formula  symmetry  case  theory  remark  result
aqueous Ge-Si scission with F⁻ as the etching species (Ge(SiH3)2(OH)-SiH3 cluster for SiGe)  -  3 extra explicit H2O, [etchant] = 1 M, associative pathway  ωB97M-V/SMD//B3LYP-D4  this method missed its lab check; ωB97M-V's barriers for Ge and SiGe are far above those from measured etch rates  gas-phase electronic part of the Gibbs energy barrier at 25 °C 11.2 kJ/mol; continuum solvation part of the Gibbs energy barrier at 25 °C 78.5 kJ/mol; zero-point part of the Gibbs energy barrier at 25 °C -5.6 kJ/mol; thermal enthalpy part of the Gibbs energy barrier at 25 °C -2.2 kJ/mol; entropic (-TΔS) part of the Gibbs energy barrier at 25 °C 60.3 kJ/mol
GaAs  F-43m, no. 216  boron replacing gallium at the intrinsic stacking fault on the (111) plane, q = 0, with respect to the same defect in the bulk  PBEsol on rescaled r2SCAN geometries (VASP)  not checked against measurements  site energy (0.4 Å from the fault's middle towards the cation face, in hexagonal stacking) 0.031 eV; site energy (2.9 Å from the fault's middle towards the anion face, in hexagonal stacking) 0.051 eV; site energy (3.7 Å from the fault's middle towards the cation face, in cubic stacking) -0.011 eV
HCl(ads) on bare β-phase Ga2O3(010)  -  non-dissociative adsorption, θ = 0.73 nm⁻²  RPA@PBEsol//r2SCAN+rVV10  not checked against measurements; the surface is metastable, as it has a lower form; at best metastable, as a reacted form is lower in r2SCAN+rVV10  adsorption energy (negative if bound) -0.22 eV
Al,Sc-codoped polar orthorhombic (Pca2_1) HfO2 with Al on 6.25% and Sc on 6.25% of the cation sites and compensating vacancies on 3.12% of the O sites  -  stress-free, one SQS (Hf28Al2Sc2O62), homogeneous switching, polar layers become spacers and spacers become polar  HSE06 on r2SCAN+rVV10 geometries  not checked against measurements  switching barrier 40.8 meV per formula unit
bare monoclinic HfO2(-111)  -  ordered monolayer of the sulfonic acid C12H26O3S (R-SO3H → RSO3* + H*, R = dodecyl, H* on a surface anion), 2.29 molecules per nm², 1 per cell  optB88-vdW on rev-vdW-DF2 geometries  this kind of calculation missed its lab check; such changes were mostly too negative  change in work function on coating (the step in the vacuum level, with no band bending) -1.32 eV
single Re atom on bicrystalline freestanding monolayer h-BN, 21.8° tilt boundary, 5-7 ring structure with B-B bonds  -  -  rev-vdW-DF2 on r2SCAN+rVV10 geometries  the same calculation in r2SCAN+rVV10 missed its lab check  energy relative to an adatom on the pristine sheet (at its deepest site) -1.22 eV; energy relative to an adatom on the pristine sheet (at the transition state for passing through) 0.46 eV
originally bare MgO(100) in which 8.5 O per nm² were replaced by 2 F apiece  -  in-plane supercell area: 1.41 nm2  r2SCAN+rVV10  a rebuilt layer, which a real surface needn't reach  number of broken back bonds in the cell 4
reaction Cu(hfac)2(g) + 6 Al(CH3)2Cl(g) → CuAl(s) + 2 Al(hfac)(CH3)2(g) + 3 Al(CH3)Cl2(g) + 5 CH3(g)  -  hfac: hexafluoroacetylacetonate  optB88-vdW//rev-vdW-DF2  this method missed its lab check, putting depositions too far uphill  electronic reaction energy 4.09 eV; reaction free energy with each gas at 1 bar (200 °C) 2.03 eV; reaction free energy with each gas at 1 bar (300 °C) 1.69 eV; reaction free energy with each gas at 1 bar (400 °C) 1.34 eV
β-Si3N4  -  defect pair of a N monovacancy and B on the Si site, charge 0, on the N site with 3 Si at 1.73 Å, atom: Si with 3 N at 1.75 to 1.76 Å, 1.6 Å from the defect  r²SCAN  the vacancy's electrons may be shared out unevenly  Bader charge of Si (ground state) 2.29 e; change in the Bader charge of Si (from the perfect crystal) -0.79 e
formation of the I⁺ fragment ion from gaseous GeI2⁺ by neutral loss of GeI  -  -  ωB97M-V//ωB97X-D3(BJ)  not checked against measurements  dissociation energy at 0 K 3.91 eV
La3HfBi5  P6_3/mcm, no. 193  r2SCAN-relaxed structure  LAK  without dispersion, so weakly bound layers or chains may lie too far apart  mean Fermi velocity 7.62 ×10⁵ m/s
Cu-doped Σ9 (114)[1-10] symmetric tilt grain boundary of fcc Rh  -  solute coverage of one atom per 1.23 nm²  RPBE  only its sign in r2SCAN was checked against measurements; the fracture surfaces are metastable  Rice-Wang change in the work of separation per solute atom (negative if embrittling) (solute left where the cleavage finds it) -0.31 eV
amorphous InGaZnO4 of low density (4.75 g/cm³)  -  O atom (bonded to 2 In and 1 Ga; 2.99 Å from the defect) at interstitial H (charge -1; as a hydroxyl; nearest metals Ga at 2.3 Å, In at 2.6 Å, Zn at 3.0 Å, Ga at 3.1 Å and In at 3.1 Å)  HSE06 on r2SCAN geometries  such values missed their lab check; a learned potential made the glass; metals trap two of the electrons, and in HSE06 such forms are almost never as stable as charge +1  quadrupole coupling C_Q of ¹⁷O 5.46 MHz
Nb4N3  I4/mmm, no. 139  vacancy-mediated migration of Co, Nb-site substitutional–vacancy pair, vacancy also on the Nb site  RPBE on r2SCAN geometries  not checked against measurements  solute-vacancy binding energy (positive if they attract) 0.11 eV
H-covered Ge(001)-2×1, with its top layer of Si  -  band of the Si-H stretch of SiH bonded to two Ge (one mode per cell) at the reacting site after the step H* + H* → H2(g) (with both atoms from the first of two neighbouring top atoms that aren't dimerised (SiH-H and SiH-H); each site atom also has an outer H), 2.6 nm² cell  r2SCAN+rVV10  the product may have lower forms  harmonic wavenumber 2165 cm-1; anharmonic wavenumber (Morse estimate) 2084 cm-1; harmonic wavenumber with D in place of H 1558 cm-1
substitutional Mo at the Sc site 4.9 Å below the Al/Sc-terminated Al3Sc(111) surface  -  -  RPBE on rescaled rev-vdW-DF2 geometries  the same calculation in rev-vdW-DF2 missed its lab check on pure metals  substitution energy (Mo taken from solid Mo, Sc returned to solid Sc) 1.32 eV